DFT results

harmonic transition-state theory on RPBE//rev-vdW-DF2 gives CH3CH2CH2(ads) → CH3CH2CH(ads) + H(ads) on Si-terminated IrSi(011) (axes b < a < c) a base-10 logarithm of the forward reaction rate constant in s⁻¹ at 200 °C of 1.4, a base-10 logarithm of the forward reaction rate constant in s⁻¹ at 300 °C of 3.4, a base-10 logarithm of the forward reaction rate constant in s⁻¹ at 400 °C of 4.9 and a log10(k_rev/s⁻¹) at 300 °C, per site at unit coverages of 9.5. r²SCAN+rVV10 gives one Ir atom on suspended single-layer 1H-MoS2 with one O substituting for S on the upper side (adsorbed from above, 81-atom sheet supercell) a HOMO level, with the atom-side vacuum level as zero of -5.54 eV and an energy of the lowest unoccupied state referenced to the atom-side vacuum level of -4.96 eV. ωB97X-D3(BJ) predicts that gaseous CH3CO⁺ (singlet, cation of: acetyl radical) has a ZPE correction of 1.226 eV, a lowest normal-mode frequency (harmonic) of 424 cm-1 and a maximum harmonic wavenumber ν̃_max of 3139 cm-1. r²SCAN+rVV10 gives Mg/Hf co-substituted wurtzite-type AlN with cation fractions x_Mg = 12.5% and x_Hf = 12.5% and the dopants successively filling adjacent cation planes normal to [0001] (unstrained single-domain Al36Mg6Hf6N48 supercell) (remark: not checked against measurements) a second-order elastic constant C11 of 338 GPa, a second-order elastic constant C12 of 122 GPa, a second-order elastic constant C13 of 113 GPa, a second-order elastic constant C33 of 321 GPa and a second-order elastic constant C44 of 80 GPa. r²SCAN+rVV10 gives the etch step HF(g) → F (on 1 Ti) + H (on 1 O) (HF splitting its H-F bond, starting over Ti and O) on fluorinated anatase TiO2(001), with 4.7 terminal F per nm² (lateral cell area of 1.28 nm²) a F-H separation at the saddle point (bond broken in the reaction) of 1.04 Å and a ν_imag of the transition state (lower bound) of 240 cm-1. B2GP-PLYP-D3(BJ)//ωB97X-D3(BJ) predicts that the reaction HONO(g) + e⁻ → NO2⁺(g) + H(g) + 2e⁻ (parent molecule: nitrous acid) (remark: this method's mean absolute error is over its lab check's limit) has a thermochemical threshold at 0 K of 12.60 eV. scalar-relativistic PBE0 gives a neutral Rb atom interacting with a neutral Sn atom in vacuum (lowest electronic state found, relative to the separated-atom limit) (remark: not checked against measurements) an interaction energy at a separation of 1.3 Å of 71.24 eV, an interaction energy at a separation of 1.4 Å of 49.71 eV, an interaction energy at a separation of 1.5 Å of 34.82 eV, an interaction energy at a separation of 1.6 Å of 24.46 eV, an interaction energy at a separation of 1.8 Å of 12.18 eV and an interaction energy at a separation of 2 Å of 6.092 eV. HSE06 + Boltzmann transport with a constant relaxation time gives Al3Hf4 [P6/mmm, #191] (r2SCAN-relaxed structure) (remark: the same calculation in r2SCAN missed its lab check on Hall coefficients for a constant mean free path; the mean Hall coefficient's sign depends on the scattering that is assumed; so anisotropic that a polycrystal's value can lie far from the mean) an initial slope dρ_H/dB of the ordinary Hall resistivity for B ∥ a at 295 K (negative if electron-like) of 4.71 ×10⁻¹⁰ m³/C, a low-field ordinary Hall coeff. (295 K, B ∥ c, n-type negative) of -24.4 ×10⁻¹⁰ m³/C and a direction-averaged ordinary low-field Hall coefficient RH at 295 K (negative for electrons) of -5.01 ×10⁻¹⁰ m³/C. rev-vdW-DF2 gives copper incorporated at one Sc lattice site 2.6 Å beneath the ScSi(010) surface (Sc-terminated) (axes c < a < b) (remark: this method missed its lab check on pure metals) a substitutional formation energy E_form (Cu supplied by solid copper, Sc removed to solid scandium) of 2.66 eV. rev-vdW-DF2 with spin-orbit coupling gives a 6-layer stack of H-MoTe2 in AbA BcB AbA BcB AbA BcB stacking (stacking written from the bottom layer up, anion sites capitalized) (remark: not checked against measurements) a layer 6 character of the valence-band maximum (bottom layer = 1) of 29 %, an E_CBM(0.63 Γ→K) − E_vac (top side) of -4.188 eV, a CBM weight on layer 1 from the bottom of 6 %, a CBM weight on layer 2 from the bottom of 15 %, a CBM weight on layer 3 from the bottom of 29 % and a CBM weight on layer 4 from the bottom of 24 %. optB88-vdW//r²SCAN+rVV10 gives the reaction Mo(CO)5* + H2 → Mo(CO)4(H2)* + CO on TiN(111), with a full layer of O in the places of the next N, and H on one O in three, carrying the product of Mo(CO)6 → Mo(CO)5* + CO (0.93 nm² cell) (remark: not checked against measurements; the precursor's own reaction is doubtful) an adsorbed-product state energy with respect to the isolated reactants of 0.75 eV, a reaction energy between isolated reactants and isolated products of 1.09 eV and a ΔE_des (gaseous product) of 0.34 eV. RPBE on r²SCAN geometries gives titanium diffusing by the vacancy mechanism in nickel monosilicide [Pnma, #62] (substitutional on the Ni site, paired with a Ni vacancy, b < a < c setting) (remark: the same calculation in r2SCAN missed its lab check; an upper bound) an activation energy for diffusion with a frozen-in vacancy concentration of 1.73 eV. HSE06 at r²SCAN's lattice gives Hf on Si's site next to Mg on Si's site in beta-Si3N4 [P63/m] (charge 0, C1 symmetry, local vibrational mode: the 2nd highest of 4, mostly of atoms other than the defect's Mg) (remark: may lie within the host's longitudinal optical band) a harmonic wavenumber ν̃ of 1175 cm-1. transition-state theory on HSE06-D3(BJ)//r²SCAN+rVV10 with a CCSD(T) cluster correction predicts that the etch step (*O)3Si(OH) + HF(g) → (*O)3SiF + H2O(g) (HF replacing OH) on α-quartz SiO2(10-10) with 7.6 vicinal silanols per nm² (periodic slab with a lateral area of 1.31 nm²) (remark: r2SCAN+rVV10 missed its lab check on barriers) has a log10 of the reaction rate per free site in s⁻¹ from the gas phase at 1 Torr and 25 °C of -11.6, a log10 of the reaction rate per free site in s⁻¹ from the gas phase at 1 Torr and 250 °C of -5.7, a log10 of the reaction rate per free site in s⁻¹ from the gas phase at 1 Torr and 600 °C of -2.5, a log base 10 of the per-second reaction rate constant of the adsorbed species at 25 °C of -10.5, a log base 10 of the per-second reaction rate constant of the adsorbed species at 250 °C of -0.7 and a log base 10 of the per-second reaction rate constant of the adsorbed species at 600 °C of 4.6. HSE06-D3(BJ)//r²SCAN+rVV10 predicts that the ligand transfer F* + Hhfac → hfac* + HF, which hands hfac to a top Zn atom (originally bonded to 5 F) on ZnF2(110) (1.65 nm² cell) (remark: not checked against measurements) has a pre-reaction adsorption energy, negative for a bound state of -1.05 eV and an energy of reaction from isolated reactants to desorbed products, with the surface in its most stable structure found of -0.39 eV. harmonic transition-state theory on rev-vdW-DF2 predicts that the reaction SiHI(a) → SiH(a) + I(a) on RhSi(011) in the MnP structure with Si termination (axes b < a < c) (remark: this method missed its lab check on barriers) has a base-10 logarithm of the forward reaction rate constant in s⁻¹ at 200 °C of 10.0, a base-10 logarithm of the forward reaction rate constant in s⁻¹ at 300 °C of 10.5, a base-10 logarithm of the forward reaction rate constant in s⁻¹ at 400 °C of 10.8 and a log10(k_rev/s⁻¹) at 300 °C, per site at unit coverages of 10.4. r2SCAN gives wurtzite AlN with Hf on 6.25% of the cation sites and compensating vacancies on 2.08% of the cation sites (stress-free, one quasi-random Al44Hf3N48 cell, single domain) (remark: not checked against measurements) a piezoelectric stress coefficient e33 of 1.64 C/m2, a piezoelectric stress coefficient e31 of -0.55 C/m2, a piezoelectric stress coefficient e15 of -0.31 C/m2 and a substrate-clamped piezoelectric coefficient (e31,f) of -1.09 C/m2. r²SCAN + T-matrix and Boltzmann transport predicts that silicon on the nitrogen site (Si_N) in wurtzite aluminum nitride (q = -1, defect density 1×10²⁰ cm⁻³, without phonon-carrier scattering, orientational average) (remark: this method missed its lab check on dopants that give free carriers; the defect's scattering is probably a little low; the change in the bonds probably reaches beyond the atoms calculated) has a kL (T = 200 K) of 218 W/(m·K), a kL (T = 400 K) of 113 W/(m·K) and a kL (T = 600 K) of 80.0 W/(m·K). PBEsol on r²SCAN+rVV10 geometries predicts that ferroelectric orthorhombic (Pca2_1) Hf0.5Zr0.5O2(001) sandwiched between short-circuited Si-terminated CoSi2(001) electrodes (8 cation planes thick, ordered alloy, fluorite-type CoSi2 strained to fit the film, abrupt single-domain model, polarization counted from cubic fluorite, with 1 O removed for each outermost cation at its top interface, polarized away from the top interface) (remark: the same calculation in HSE06 missed its lab check; the electrode is strained by up to 5.1%) has an electron barrier height for polarization directed away from the interface of 1.30 eV, an n-type SBH (polarization into the interface) of 1.31 eV, a p-type SBH (polarization away from the interface) of 2.74 eV and a p-type SBH (polarization into the interface) of 2.73 eV. rev-vdW-DF2 gives the reaction RuO* → Ru* + O* on Ru/Si-terminated CsCl-type RuSi(110) a Ru–O distance in the transition state, breaking bond of 2.50 Å, a magnitude of the TS imaginary frequency with the slab atoms held fixed of 88 cm-1, a total net Bader charge of the adsorbed species in the TS geometry of -1.76 e and a zero-point energy correction to the forward activation energy of -0.02 eV. r²SCAN ΔSCF on r²SCAN+rVV10 geometries gives a surface Ru atom (bonded to O and 9 Ru, and to Ga of the adsorbate; 1.1 Å below the adsorbate-free surface's top heavy atom; one of 3 alike) beside reacted GaMe3 (split into CH3Ga (on Ru) and 2 × CH3 (on Ru)) on (0001) face of ruthenium with 25% of its hcp hollows filled by oxygen in a 2×2 superstructure (at a coverage of 0.99/nm²) (remark: its lab check passed, but had no case like this; other products may be lower) a Ru 3d5/2 core-electron binding energy (CEBE) from EF on a scale anchored to one measured line of 279.88 eV, a ΔEB(Ru 3d5/2) relative to the substrate line of -0.11 eV, an initial-state component of the Ru 3d5/2 binding energy shift with respect to the substrate line of -0.06 eV and a ΔBE_final(Ru 3d5/2) vs. substrate peak of -0.05 eV. HSE06 on r²SCAN+rVV10 geometries gives a free-standing (111) film of 4 cation layers cut from polar orthorhombic (Pca21) ZrO2 (polar axis c, bare) (remark: not checked against measurements) a ΔE_bulk of the parent phase relative to the m-phase (P21/c) of 62.7 meV per cation and a vacuum level difference between the polar faces (positive minus negative) of -1.17 eV. r²SCAN + T-matrix and Boltzmann transport gives molybdenum on the tin site (Mo_Sn) in rutile tin dioxide [P42/mnm, #136] (q = +2, n_def = 1 × 10²⁰ cm⁻³, no scattering by free carriers) (remark: this method missed its lab check on dopants that give free carriers; the change in the bonds probably reaches beyond the atoms calculated) an average inverse relaxation time for phonon-defect scattering at 1.5 THz (mass term only) of 0.031 ns⁻¹, an average inverse relaxation time for phonon-defect scattering at 2 THz (mass term only) of 0.11 ns⁻¹, an average inverse relaxation time for phonon-defect scattering at 3 THz (mass term only) of 0.91 ns⁻¹, an average inverse relaxation time for phonon-defect scattering at 4 THz (mass term only) of 5.5 ns⁻¹, an average inverse relaxation time for phonon-defect scattering at 6 THz (mass term only) of 7.4 ns⁻¹ and an average inverse relaxation time for phonon-defect scattering at 8 THz (mass term only) of 4.5 ns⁻¹. HSE06 predicts that Re_Mo in freestanding 1L MoS2 (2H phase, biaxial strain ε = +4%) (remark: such sites, shapes and spins missed their lab check) has a spin magnetic moment per supercell, charge state +1 of 0.0 Bohr magnetons, a nearest-neighbour Re–S distance in charge state +1 of 2.40 Å, a Bader partial charge on the Re atom, cell charge +1 of 1.08 e, a spin magnetic moment per supercell, charge state 0 of 1 Bohr magnetons, a nearest-neighbour Re–S distance in charge state 0 of 2.39 Å and a Bader partial charge on the Re atom, cell charge 0 of 1.10 e.